Q: What does HSE06 give for InAl5P3Sb3 (P3m1)?
A: The theoretical smallest direct gap is 0.304 eV, the hole effective mass (harmonic mean over directions) is 0.237 m_0, the VRH shear modulus G is 37.02 GPa, the Young's modulus (Voigt–Reuss–Hill average) is 93.46 GPa, the C11 is 118.5 GPa and the C12 is 39.18 GPa.

Task: estimate the HSE06 result for Zr2VC (P-6m2).
Answer: V/N 16.0 Å3/atom

Q: What does r2SCAN give for ordered Pd4Te0.5S0.5 (P-4) ((001) plane strained biaxially by -2.4%)?
A: The theoretical bandgap energy is 0.00 eV.

Q: What does TPSS give for Ca2Pt2Cd (Immm) (remark: doubtful: it includes the strain energy of another functional's geometry)?
A: The enthalpy of formation is -0.74 eV per atom.